Computed values

[HSE06] ZnMgSi₂Sb₃P in P1, triclinic: ΔH_mix relative to MgZnSi₂P₄ (I4̄) and MgZnSi₂Sb₄ (I4̄) = 26.14 meV atom⁻¹, direction-averaged hole mass m_h (harmonic mean) = 0.200 m0